## clean (100)-oriented TiN surface, reaction Ru(EtCp)2 → C14H17Ru* + H* (by C-H scission, on the surface's metal atoms; Ru(EtCp)2 = bis(ethylcyclopentadienyl)ruthenium) at a full inhibitor layer of 1-octanethiol (bound by OctSH → C8H17S* + ½ H2; 5.6 per nm²), supercell area 1.78 nm², p_gas = 10 Pa
transition-state theory on rev-vdW-DF2//r2SCAN+rVV10 results
remark: not checked against measurements; from a constrained structure, not a true saddle; with estimated vibrations
log10 of the reaction probability at 250 °C: -70.3